First-principles data

formula; system; functional; remark; segregation energy from the film's middle (negative if favorable) [eV per Ca]
m-HfO₂ (1̄11) slab in vacuum (P21/c, 6 cation layers); calcium doping in the second cation plane, 1 Ca in place of Hf plus 1 O vacancy per 44 Å², bare surfaces; r2SCAN on r2SCAN+rVV10 geometries; the same calculation in r2SCAN+rVV10 missed its lab check; -0.360